First-principles data

compound & case & functional & remark & harm. freq. [cm^-1] \\
\hline
(110)-oriented silicon with hydrogen surface termination outside the reaction site & band of the Si-Cl stretch of Cl bonded to Si (mixed with the motion of the slab's own bonds; one mode per cell) at the reacting site before the step Cl* + H* → HCl(g) (at two bonded surface atoms (Si-Cl and Ge-H)), cell area 1.3 nm² & rev-vdW-DF2 & - & 487 \\
Q³ α-cristobalite SiO₂(101) surface (4.9 SiOH nm⁻²) & band of the O-H stretch of hydrogen-bonded OH bonded to Si (the lower in wavenumber of 2 such; one mode per cell) at the reacting site after the step O-H* + SiMe2(NMe2)2 → O-SiMe2(NMe2)* + HNMe2, cell area 1.6 nm² & PBEsol & such values missed their lab check in r2SCAN+rVV10; the product may have lower forms & 1928 \\